Simulation summary

Calculations on Hf(NH3)Cp2Cl2 adsorbed on Hf/N-terminated HfN(100) with RPBE//rev-vdW-DF2 (remark: the same calculation in rev-vdW-DF2 missed its lab check; some starts fell apart, so it may be short-lived) yield a formation energy w.r.t. Hf(s) + CH<sub>4</sub>(g) + HCl(g) + NH<sub>3</sub>(g) + H<sub>2</sub>(g) of 8.63 eV.
With r2SCAN molecular dynamics, we obtain for the recoil ejection of H from the surface of Si(110), with one H on each top Si atom, then modified (added H: 9.6 per nm²) (kick along the outward normal to the H atom, which has 1 H-Si bond to the surface and is outermost, 1.25 nm² cell at 0 K) (remark: this method missed its lab check on differences between elements' cohesive energies; from the kinematics of one elastic head-on hit from behind, so not a sputtering threshold) a binary-collision lower limit on the He ion energy needed for the threshold recoil of 5.96 eV, a binary-collision lower limit on the Ne ion energy needed for the threshold recoil of 21.1 eV, a binary-collision lower limit on the Ar ion energy needed for the threshold recoil of 39.9 eV, a binary-collision lower limit on the Kr ion energy needed for the threshold recoil of 81.5 eV, a binary-collision lower limit on the Xe ion energy needed for the threshold recoil of 127 eV and a threshold incident electron energy E<sub>th</sub> for knock-on ejection of 1.76 keV.
Calculations on a Ga atom (bonded to 4 O at 1.85 to 1.89 Å) (the lower in coupling of 2 such) in amorphous In-Ga oxide (In:Ga = 1:1) (defect-free, quenched sample 5) with r2SCAN with semicore states (remark: such values missed their lab check; a learned potential made the glass) yield a NQCC C_Q for Ga-71 of -10.6 MHz.
Calculations on Fe<sub>Mg</sub> in MgO (charge 0, spin 2, about C2h symmetry, nucleus: Fe with 6 O at 2.12 to 2.15 Å, part of the defect and with the most spin) with DD-PBE0 on HSE06 geometries (remark: transition-metal guests' couplings missed their lab check; the orbital term is left out, and may be large) yield an isotropic component of the ⁵⁷Fe A tensor of -22.1 MHz and an anisotropic ⁵⁷Fe hyperfine coupling constant b (A∥ = a + 2b) of 5.83 MHz.
With r2SCAN+rVV10, we obtain for wurtzite GaN co-doped with Sr (25% of cation sites) and Ti (25% of cation sites) (relaxed lattice parameters and positions (zero stress), one Ga<sub>24</sub>Sr<sub>12</sub>Ti<sub>12</sub>N<sub>48</sub> SQS, no configurational averaging) (remark: not checked against measurements) a lattice constant a of 3.412 Å and a cell parameter c of 5.347 Å.
Calculations on a Cl atom (bonded to Ti, and to Ta of the surface; one of 4 alike) of intact adsorbed TiCl4 on clean c-TaN(100) with a distorted structure (at a coverage of 0.65/nm²) with PBEsol ΔSCF on r2SCAN+rVV10 geometries (remark: not checked against measurements; the thin slab distorts; the surface is metastable, as it has a lower form; the slab is probably too thin, so it may be 0.4 eV off) yield a Cl 2p3/2 binding energy shift relative to Cl bonded to Ti in gas-phase TiCl<sub>4</sub> (work function of the adsorbate-free surface added) of -3.13 eV.
With r2SCAN, we obtain for an In atom (bonded to 5 O; 3.95 Å from the defect) at an O vacancy (charge +2; the missing O was bonded to 2 In and 2 Ga; nearest metals In at 2.0 Å, Ga at 2.3 Å, Ga at 2.4 Å, In at 2.5 Å and In at 3.5 Å) in In-Ga-O in the amorphous phase (In:Ga at. ratio 1:2) (remark: not checked against measurements; a learned potential made the glass; without the cell's charged background, about 0.2 eV higher per unit of positive charge; with the core hole its sign may differ) an initial-state In 1s core-level binding energy shift relative to the In average in the defect-free film of 0.17 eV and an initial-state contribution to the In 1s binding energy shift, referenced to the same atom with no defect present of 0.06 eV.
Calculations on hydrogen interstitial defect in a-In-W-O, In/W = 5/1 (averaged over sites) with DD-PBE0 (remark: a learned potential made the glass; not checked against measurements) yield an E<sub>a</sub>,min (single proton hop to another O, q = +1) of 0.81 eV.